DFT results

compound & case & functional & remark & result \\
\hline
reaction [SbF(OH)$_3$]⁻ + H$_2$O ⇌ [SbF(OH)$_4$]²⁻ + H⁺ in aqueous solution & - & ωB97M-V/SMD//B3LYP-D4 with no outer waters and a literature proton hydration energy & this method missed its lab check; the method's mean absolute error on like measurements is 4.1 log units & dissociation constant (pKa, 25 °C) 24.0; standard Gibbs energy of reaction (Δ$_r$G°) at 25 °C 136.8 kJ mol⁻¹ \\
formation of the [SnF$_2$(OH)$_3$(H$_2$O)]⁻ anion by H⁺ release from aqueous [SnF$_2$(OH)$_2$(H$_2$O)$_2$] & - & ωB97M-V/SMD//B3LYP-D4 with 12 explicit outer waters plus a DLPNO-CCSD(T) correction found without them & the same calculation in ωB97M-V/SMD missed its lab check; the method's mean absolute error on like measurements is 1.9 log units & dissociation constant (pKa, 25 °C) 5.2 \\
acid dissociation [MgF(H$_2$O)$_5$]⁺ ⇌ [MgF(OH)(H$_2$O)$_4$] + H⁺ in water & - & PBE0-D3(BJ)/SMD//B3LYP-D4 with 12 explicit outer waters & the same calculation in ωB97M-V/SMD missed its lab check; the method's mean absolute error on like measurements is 2.2 log units & dissociation constant (pKa, 25 °C) 7.8 \\
acid dissociation HSO$_3$⁻ ⇌ SO$_3$²⁻ + H⁺ in aqueous solution & ligand, in any protonation state: sulfite & DLPNO-CCSD(T)/CBS//B3LYP-D4 plus ωB97M-V/SMD solvation with no outer waters and a literature proton hydration energy & the same calculation in ωB97M-V/SMD missed its lab check; the method's mean absolute error on like measurements is 3.2 log units & dissociation constant (pKa, 25 °C) 16.5 \\